{"compound": "RuB2", "space_group": "Pmmn", "system": "(100) surface, 14.3 Å film", "method": "HSE", "work function [eV]": 5.05}
{"compound": "(110)-oriented B2 Ni3 Pd1 surface", "space_group": "Fmm2, #42", "system": "5.6 Å film", "method": "GGA-PBEsol", "work function [eV]": 4.99}
{"compound": "(100)-oriented Ru2 V5 surface", "space_group": "C2/m, #12", "system": "9.3 Å film", "method": "r²SCAN+SOC", "work function [eV]": 3.99}
{"compound": "(100)-oriented Nb5 Ta6 surface", "space_group": "C2/m, #12", "system": "17.6 Å film", "method": "vdW-DF2", "work function [eV]": 3.98}
{"compound": "(001)-oriented Mo1 Rh2 surface", "space_group": "Pnma, #62", "system": "8.2 Å film", "method": "BEEF-vdW", "work function [eV]": 4.44}
{"compound": "(010)-oriented Ba3 La1 O4 surface", "space_group": "C2/m, #12", "system": "3.8 Å film", "method": "r²SCAN+D3(BJ)-ATM", "work function [eV]": 2.25}
{"compound": "(100)-oriented Ag2 As1 Sb1 Sr1 surface", "space_group": "P4/nmm, #129", "system": "9.2 Å film", "method": "HISS", "work function [eV]": 4.55}
{"compound": "(10-11)-oriented Cu2 P2 Sn1 surface", "space_group": "P-3m1, #164", "system": "8.8 Å film", "method": "HSE", "work function [eV]": 4.56}
{"compound": "Al3 Nb2 Ru1", "system": "film, in (10-10) orientation,, about 13 Å thick (on the ordered crystal's own axes)", "method": "GGA-PBEsol", "work function [eV]": 4.10}
{"compound": "Re1 S4 W1", "system": "iodine replacing sulfur (site 3 of 4) in a sheet, 1 in 24", "method": "GGA-PBEsol", "remark": "doubtful: a missing or small moment may come from starting with too little spin, or none", "work function [eV]": 5.53}
{"compound": "(100)-oriented Al3 Pd1 Sr1 surface", "space_group": "I4mm, #107", "system": "13.0 Å film", "method": "optB88-vdW", "work function [eV]": 3.96}
{"compound": "(10-10)-oriented Ag2 Al1 Y3 surface", "space_group": "P-3m1, #164", "system": "17.5 Å film", "method": "r²SCAN+SOC", "work function [eV]": 2.97}
{"compound": "Ti3TaRu2", "space_group": "P4/mmm", "system": "(110) surface, 4.3 Å film", "method": "SOGGA", "work function [eV]": 4.19}
{"compound": "(010)-oriented Al7 Co2 Fe2 surface", "space_group": "C2/m, #12", "system": "3.7 Å film", "method": "PBEsol+SOC", "work function [eV]": 4.21}
{"compound": "(11-20)-oriented C1 Mo1 V1 surface", "space_group": "P3m1, #156", "system": "7.4 Å film", "method": "BEEF-vdW", "work function [eV]": 4.15}
{"compound": "(100)-oriented In2 Mo1 O8 Sn1 surface", "space_group": "Cmmm, #65", "system": "10.0 Å film", "method": "LAK", "work function [eV]": 7.55}
{"compound": "(11-20)-oriented Ca3 Mg4 Y2 surface", "space_group": "P-3m1, #164", "system": "11.0 Å film", "method": "r²SCAN+SOC", "work function [eV]": 3.30}
{"compound": "(100)-oriented In1 Ti8 surface", "space_group": "I4/mmm, #139", "system": "13.3 Å film", "method": "HSE", "work function [eV]": 3.19}
{"compound": "Bi1 Cu1 Zn1", "space_group": "Cmcm, #63", "system": "two-dimensional (2D) nanosheet, 1 layer", "method": "vdW-DF2", "remark": "doubtful", "work function [eV]": 4.35}
{"compound": "(10-11)-oriented Cu2 Mg1 Zn4 surface", "space_group": "R-3m, #166", "system": "10.8 Å film", "method": "r²SCAN", "remark": "doubtful: the cells may differ in a second way, such as a distortion that only some of them made, so their differences needn't come from the stated change", "work function [eV]": 4.24}
{"compound": "Ti6Al2O", "space_group": "P-3m1", "system": "(0001) surface, 13.9 Å film", "method": "vdW-DF-C09", "work function [eV]": 4.14}
{"compound": "(0001)-oriented Au2 In2 Ni3 surface", "space_group": "R-3m, #166", "system": "13.3 Å film", "method": "HSE", "remark": "doubtful", "work function [eV]": 4.34}
{"compound": "(110)-oriented Pd3 Ti4 V1 surface", "space_group": "P4/mmm, #123", "system": "6.1 Å film", "method": "HSE", "work function [eV]": 4.12}
{"compound": "GdCuCd", "space_group": "P-62m", "system": "(10-10) surface, 6.4 Å film", "method": "GGA-PBEsol", "work function [eV]": 3.09}